First-principles data

- Ca₃NaO₉Ta₂ [P-3m1]: PBEsol DOS within ~0.4 eV of EF 0.533 states/eV per atom
- molybdenum(IV) selenide [Pa-3]: PBEsol DOS within ~0.4 eV of EF 0.620 states/eV per atom, spin polarisation of the electronic states near the Fermi level -12.37 %, GH 49.53 GPa, VRH Young's modulus 128.9 GPa, C11 204.6 GPa, C12 59.98 GPa
- Cu₉GaSc₂ [P4/mmm]: LDA DOS within ~0.4 eV of EF 0.549 states/eV per atom
- RuSiTi [Pnma], -1% uniaxial deformation along [010]: PBEsol (remark: doubtful: the average over energy may be far from the value at the Fermi level itself, and can even change the other way) DOS within ~0.4 eV of EF 0.611 states/eV per atom
- S₇TaTeW₃ [P3m1], +1.5% uniaxial deformation along [11-20]: rev-vdW-DF2 DOS within ~0.4 eV of EF 0.216 states/eV per atom, elastic strain energy 2.527 meV/atom, uniaxial normal stress (compression negative) 2.842 GPa
- Au3InSb2 [Cmcm]: rSCAN DOS within ~0.4 eV of EF 0.357 states/eV per atom
- hexagonal Mg2Ni [P6222], +2.25% shear strain between [11-20] and [1-100]: PBEsol DOS within ~0.4 eV of EF 0.500 states/eV per atom, elastic strain energy 1.073 meV/atom, shearing stress (τ) 0.919 GPa
- S₅TaW [C2/c]: PBEsol DOS within ~0.4 eV of EF 0.541 states/eV per atom
- ReS₂Se₂W [Pm]: r²SCAN DOS within ~0.4 eV of EF 0.155 states/eV per atom
- CaMgO₁₀W₄ [Amm2]: PBEsol DOS within ~0.4 eV of EF 0.452 states/eV per atom
- As₆La₅Sc [C2/m]: PBEsol DOS within ~0.4 eV of EF 0.190 states/eV per atom
- O₇V₂Y₂ [Fd-3m], (111)-plane biaxial strain: +2.25%: r²SCAN DOS within ~0.4 eV of EF 0.283 states/eV per atom, spin polarisation of the electronic states near the Fermi level 99.93 %, maximum site-projected spin moment 1.062 μB, elastic strain energy -5.586 meV/atom, average in-plane normal stress (+ tensile, − compressive) 6.933 GPa
- Zn6Te5O [I222]: PBEsol DOS within ~0.4 eV of EF 0.126 states/eV per atom
- zirconium dodecaboride [Fm-3m], (111)-plane biaxial strain: -1.2%: r2SCAN+rVV10 DOS within ~0.4 eV of EF 0.094 states/eV per atom
- TaCuTe5 [Cmcm]: r²SCAN (remark: doubtful) DOS within ~0.4 eV of EF 0.393 states/eV per atom
- C₁₈H₁₂CuS₁₂ [P-1], (010)-plane biaxial strain: -0.75%: HSE06+D3(BJ) DOS within ~0.4 eV of EF 0.111 states/eV per atom, elastic strain energy 0.155 meV/atom, average in-plane normal stress (+ tensile, − compressive) -0.287 GPa